- Ga4B2N4AsP (Cm): GGA-PBEsol empirically estimated Vickers hardness 15.82 GPa, longitudinal sound speed in the polycrystalline material 7.529 km/s, v_t (polycrystal) 4.398 km/s, Debye characteristic temperature from elastic data 637.6 K
- monoclinic ordered Sn0.25Si0.625Ge0.125 (No. 6): HSE empirically estimated Vickers hardness 7.899 GPa, longitudinal sound speed in the polycrystalline material 6.088 km/s, v_t (polycrystal) 3.640 km/s, Debye characteristic temperature from elastic data 417.6 K